Simulation summary

When substitutional Be on the In site at the P core of the Lomer edge dislocation in indium phosphide (F-43m, No. 216) (Burgers vector 1/2⟨110⟩, line along ⟨110⟩, glide plane (001), core structure: 5/7 ring, one defect per 16.7 Å of line) is calculated with dielectric-dependent r2SCAN hybrid on r2SCAN geometries (remark: the same calculation in r2SCAN missed its lab check in Si; includes the potential of a charged line, which depends on the cell; the crystal between the cell's cores is strongly sheared), the binding energy to the dislocation in charge state -1 (positive = attractive) is 0.91 eV.
When vanadium on the aluminum sublattice at a threading screw dislocation with b = [0001] in aluminum nitride (P6_3mc, No. 186) (b = [0001], line direction [0001], lowest-energy core found, one defect every 10.0 Å along the line) is calculated with HSE06 on r2SCAN geometries (remark: the same calculation in r2SCAN missed its lab check in Si), the defect–dislocation interaction energy, attraction counted as positive, Fermi energy 1.8 eV above the valence band edge is 1.57 eV and the defect–dislocation interaction energy, attraction counted as positive, Fermi energy 3.94 eV above the valence band edge is 2.38 eV.
We ran RPBE on PBEsol geometries on Ta-site Pd impurity at the mixed dislocation (b = 1/2⟨111⟩, character angle 71°) in tantalum (Im-3m, No. 229) (slip vector 1/2⟨111⟩ on (110), line sense along ⟨111⟩, one defect per 8.5 Å of dislocation length) (remark: the same calculation in r2SCAN missed its lab check) and found that its defect–dislocation interaction energy, with attraction counted as positive is 0.36 eV.
When Cu_i at the Al core of the perfect 60° dislocation in aluminum arsenide (F-43m, No. 216) (Burgers vector 1/2⟨110⟩, line along ⟨110⟩, glide plane (111), core structure: glide set, with a 5/7 ring and a single period, one defect per 16.1 Å of line) is calculated with r²SCAN (remark: this method missed its lab check in Si; includes the potential of a charged line, which depends on the cell), the binding energy to the dislocation (positive = attractive) for a mid-gap Fermi level, charge state -1 at the core and +1 in the bulk is 0.74 eV, the binding energy to the dislocation in charge state +1 (positive = attractive) is 0.34 eV and the binding energy to the dislocation in charge state -1 (positive = attractive) is 2.53 eV.
We ran r²SCAN on palladium replacing silicon at the Shockley partial of 90° character in silicon (Fd-3m, No. 227) (Burgers vector 1/6⟨112⟩, line along ⟨110⟩, glide plane (111), core structure: glide set, with the double-period reconstruction, one defect per 15.4 Å of line) (remark: this method missed its lab check) and found that its binding energy to the dislocation in charge state 0 (positive = attractive) is 1.19 eV and its binding energy to the dislocation in charge state -1 (positive = attractive) is 1.26 eV.
We ran PBEsol on interstitial Pt at the 60° dislocation with Burgers vector b = 1/2⟨110⟩ in platinum (Fm-3m, No. 225) (slip vector 1/2⟨110⟩ on (111), line sense along ⟨110⟩, one defect per 8.3 Å of dislocation length) (remark: the same calculation in r2SCAN missed its lab check in other metals; may not be converged with the cell's size) and found that its defect–dislocation interaction energy, with attraction counted as positive is 5.05 eV.
When Se_As at the Ga core of the 30° Shockley partial dislocation in gallium arsenide (F-43m, No. 216) (Burgers vector 1/6⟨112⟩, line along ⟨110⟩, glide plane (111), core structure: glide set, with its core atoms paired along the line, one defect per 16.0 Å of line) is calculated with dielectric-dependent r2SCAN hybrid on r2SCAN geometries (remark: the same calculation in r2SCAN missed its lab check in Si; includes the potential of a charged line, which depends on the cell), the binding energy to the dislocation in charge state +1 (positive = attractive) is 0.36 eV.
When Mo replacing Si at the C-core Frank partial of vacancy type in silicon carbide (P6_3mc, No. 186) (4H polytype, b = 1/4[0001], line direction ⟨11-20⟩, fault plane (0001), lowest-energy core found, one defect every 12.3 Å along the line) is calculated with dielectric-dependent r2SCAN hybrid on r2SCAN geometries (remark: the same calculation in r2SCAN missed its lab check in Si), the binding energy to the dislocation in charge state 0 (positive = attractive) is 2.34 eV.